Simulation summary

orthorhombic Ni2Si (Pnma, No. 62), -1% uniaxial strain along [010]; r2SCAN+rVV10; density of states within about 0.4 eV of the Fermi level: 0.387 states/eV per atom; energy relative to the unstrained cell: 0.732 meV/atom; uniaxial stress, positive in tension: -2.528 GPa
cubic Zr4Ni7Ge6 (Im-3m, No. 229); r2SCAN meta-GGA; density of states within about 0.4 eV of the Fermi level: 0.752 states/eV per atom
Nb2WSi3C6 (P3m1); DFT-LDA; density of states within about 0.4 eV of the Fermi level: 0.393 states/eV per atom
orthorhombic W4IrPtNi2Al8 (Fmm2, No. 42); r2SCAN meta-GGA; density of states within about 0.4 eV of the Fermi level: 0.455 states/eV per atom
Nb2MoWS8 (Pmm2); r2SCAN+rVV10; density of states within about 0.4 eV of the Fermi level: 0.460 states/eV per atom
SnGeGa4Se8 (R3m), on the lattice of SnGeIn4Se8; DFT (PBEsol); density of states within about 0.4 eV of the Fermi level: 0.383 states/eV per atom
trigonal Co3Ru4Cu5 (P3m1, No. 156); rVV10; density of states within about 0.4 eV of the Fermi level: 0.876 states/eV per atom; spin polarisation near the Fermi level: -25.52 %; largest spin moment on one atom: 1.653 μB
tetragonal MgCdSc3Ag (I4/mmm, No. 139), -1% biaxial strain in the (110) plane; HSE06 hybrid DFT; density of states within about 0.4 eV of the Fermi level: 0.588 states/eV per atom; energy relative to the unstrained cell: 1.546 meV/atom; mean in-plane stress, positive in tension: -1.063 GPa